Computed values

## sodium iron niobium sulfide (NaFeNbS3) in P2_1/m, 57Fe Mössbauer spectrum
r2SCAN results
isomer shift at Fe nuclei relative to bcc Fe: 0.45 mm/s
Fe quadrupole splitting: -0.38 mm/s
principal EFG component V_zz at the Fe site: -2.29 ×10²¹ V/m²
asymmetry parameter of the electric field gradient at Fe: 0.10
Fe spin moment within the atomic sphere: 2.70 μB

## HfRhPtGa in I-4m2
r2SCAN results
mean imaginary part of the interband dielectric function from 800 to 2500 nm: 29